compound & space group & theory & remark & energy of mixing from HfN and NbN in the Fm-3m structure [meV/atom] \\
\hline
tetragonal NbHfN$_2$ & No. 123 & RPBE & doubtful: the cell and its end members may not have kept one structure & -7.941 \\